First-principles data

yttrium oxyfluoride (space group Pnma, #62) by DFT-r2SCAN -> Y 4d PDOS per atom integrated over occupied states 1.1, centre of gravity of the occupied Y 4d states with respect to the top of the valence band -2.43 eV, O 2p PDOS per atom integrated over occupied states 5.0, centre of gravity of the occupied O 2p states with respect to the top of the valence band -0.99 eV, F 2p PDOS per atom integrated over occupied states 5.6, centre of gravity of the occupied F 2p states with respect to the top of the valence band -4.05 eV
Ag2PdP2O7 (space group C2/c) by DFT-r2SCAN -> Ag 4d PDOS per atom integrated over occupied states 9.9, centre of gravity of the occupied Ag 4d states with respect to the top of the valence band -1.73 eV, Pd 4d PDOS per atom integrated over occupied states 8.6, centre of gravity of the occupied Pd 4d states with respect to the top of the valence band -1.56 eV, P 3p PDOS per atom integrated over occupied states 1.1, centre of gravity of the occupied P 3p states with respect to the top of the valence band -6.75 eV
LaAu₄Zn₆ (space group P6̄m2, #187) by DFT-r2SCAN -> Zn 3d PDOS per atom integrated over occupied states 10, DOS-weighted average of E − E_F over occupied Zn 3d states -7.53 eV
Zr2RhPd (space group Pmc21) by DFT-r2SCAN -> Zr 4d PDOS per atom integrated over occupied states 2.9, DOS-weighted average of E − E_F over occupied Zr 4d states -2.44 eV, Rh 4d PDOS per atom integrated over occupied states 8.3, DOS-weighted average of E − E_F over occupied Rh 4d states -3.00 eV, Pd 4d PDOS per atom integrated over occupied states 9.2, DOS-weighted average of E − E_F over occupied Pd 4d states -4.02 eV
MoNiRh₂ (space group Pmmn, #59) by DFT-r2SCAN -> Mo 4d PDOS per atom integrated over occupied states 5.1, DOS-weighted average of E − E_F over occupied Mo 4d states -3.25 eV, Ni 3d PDOS per atom integrated over occupied states 8.8, DOS-weighted average of E − E_F over occupied Ni 3d states -1.99 eV, Rh 4d PDOS per atom integrated over occupied states 8.2, DOS-weighted average of E − E_F over occupied Rh 4d states -3.27 eV
Pd₂IrTe₆ (space group C2/m, #12) by r2SCAN+rVV10 -> Te 5p PDOS per atom integrated over occupied states 4.1, DOS-weighted average of E − E_F over occupied Te 5p states -3.27 eV
FrEuO₂ (space group P6₃/mmc, #194) by DFT-r2SCAN -> Eu 5d PDOS per atom integrated over occupied states 1.2, centre of gravity of the occupied Eu 5d states with respect to the top of the valence band -2.52 eV, Eu 4f PDOS per atom integrated over occupied states 6.3, centre of gravity of the occupied Eu 4f states with respect to the top of the valence band -1.14 eV, O 2p PDOS per atom integrated over occupied states 5.0, centre of gravity of the occupied O 2p states with respect to the top of the valence band -2.06 eV
Zr₄CuGa (space group P4/mcc, #124) by DFT-r2SCAN -> Ga 4p PDOS per atom integrated over occupied states 2.5, DOS-weighted average of E − E_F over occupied Ga 4p states -2.18 eV
CaTiPt₂Zn (space group I4̄m2, #119) by DFT-r2SCAN -> Ti 3d PDOS per atom integrated over occupied states 2.9, DOS-weighted average of E − E_F over occupied Ti 3d states -2.36 eV, Pt 5d PDOS per atom integrated over occupied states 9.2, DOS-weighted average of E − E_F over occupied Pt 5d states -3.79 eV, Zn 3d PDOS per atom integrated over occupied states 10, DOS-weighted average of E − E_F over occupied Zn 3d states -7.32 eV
Ca₂RhAu (space group P4/mmm, #123) by DFT-r2SCAN -> Rh 4d PDOS per atom integrated over occupied states 9.0, DOS-weighted average of E − E_F over occupied Rh 4d states -1.38 eV, Au 5d PDOS per atom integrated over occupied states 9.8, DOS-weighted average of E − E_F over occupied Au 5d states -4.80 eV
La₃Au₃Bi₄ (space group I4̄3d, #220) by r2SCAN+rVV10 -> La 5d PDOS per atom integrated over occupied states 2.1, centre of gravity of the occupied La 5d states with respect to the top of the valence band -2.31 eV, La 4f PDOS per atom integrated over occupied states 0.2, centre of gravity of the occupied La 4f states with respect to the top of the valence band -1.61 eV, Au 5d PDOS per atom integrated over occupied states 9.6, centre of gravity of the occupied Au 5d states with respect to the top of the valence band -4.80 eV
NbFeCo (space group Imma, #74) by DFT-r2SCAN -> Nb 4d PDOS per atom integrated over occupied states 4.4, DOS-weighted average of E − E_F over occupied Nb 4d states -2.16 eV, Fe 3d PDOS per atom integrated over occupied states 6.7, DOS-weighted average of E − E_F over occupied Fe 3d states -2.91 eV, Co 3d PDOS per atom integrated over occupied states 7.7, DOS-weighted average of E − E_F over occupied Co 3d states -2.73 eV